Computed values

## monoclinic Zn2Al2SbAsTe2 (P21, no. 4)
DFT-r2SCAN results
net magnetization: 0.0 μB/atom

## tetragonal Cu2FeSiSe4 (I-42m, no. 121)
DFT-r2SCAN results
net magnetization: 0.0 μB/atom

## cubic Co20Si3B6 (Fm-3m, no. 225)
DFT-r2SCAN results
net magnetization: 0.8 μB/atom

## orthorhombic LaC2 (Immm, no. 71)
DFT-r2SCAN results
net magnetization: 0.0 μB/atom

## orthorhombic Ti2NiB2 (Cmmm, no. 65)
DFT-r2SCAN results
remark: the magnetic order is undecided
net magnetization: 0.0 μB/atom

## monoclinic NaCa2BiTi4O12 (Pm, no. 6)
r2SCANh results
net magnetization: 0.0 μB/atom

## Ag2BeSnTe4 (I-4)
HSE06+D3 results
net magnetization: 0.0 μB/atom

## chalcopyrite NaPN2 (I-42d, no. 122)
DFT-r2SCAN results
net magnetization: 0.0 μB/atom

## rhombohedral Th3PoO8 (R-3m, no. 166)
DFT-HSE06 results
net magnetization: 0.0 μB/atom

## monoclinic BaS7 (C2, no. 5)
DFT-r2SCAN results
net magnetization: 0.0 μB/atom

## InSb2Se (C2/m)
rev-vdW-DF2 results
net magnetization: 0.0 μB/atom

## monoclinic BiBO3 (P21/c, no. 14)
PBE0 results
net magnetization: 0.0 μB/atom